DFT-r2SCAN run on tetragonal RuScSbO6 (space group P4_2nm), temperature: 300 K finished: a-axis κ_ph within one 100 nm crystallite = 11 W/mK, lattice thermal conductivity along the b axis within a single 100 nm grain = 11 W/mK, grain-interior phonon thermal conductivity parallel to c at 100 nm grain size = 12 W/mK